Computed values

- ZnGeN2 (P-6m2): PBE+D3(BJ) lattice parameter a 3.251 Å, c 5.639 Å, mass per unit volume 5.341 g/cc, average nearest-neighbor distance 1.877 Å, minimum distance from Zn to its nearest neighbors 1.877 Å, largest Zn–ligand distance in the first coordination shell 1.877 Å
- ordered LiCl$_{0.75}$Br$_{0.25}$ (C2/m), -2.4% biaxial strain in the (010) plane: DFT-PBEsol lattice parameter a 11.79 Å, b 3.700 Å, c 6.169 Å, mass per unit volume 2.683 g/cc, average nearest-neighbor distance 2.484 Å, minimum distance from Li to its nearest neighbors 2.442 Å
- Na$_{2}$TaNbO$_{6}$ (P4/mmm): DFT-PBEsol lattice parameter a 3.946 Å, c 7.892 Å, mass per unit volume 5.620 g/cc, average nearest-neighbor distance 2.132 Å, minimum distance from Ta to its nearest neighbors 1.973 Å, largest Ta–ligand distance in the first coordination shell 1.977 Å
- CaSnPb$_{2}$ (P4/mmm): DFT-r2SCAN lattice parameter a 4.861 Å, c 4.877 Å, mass per unit volume 8.260 g/cc, average nearest-neighbor distance 3.437 Å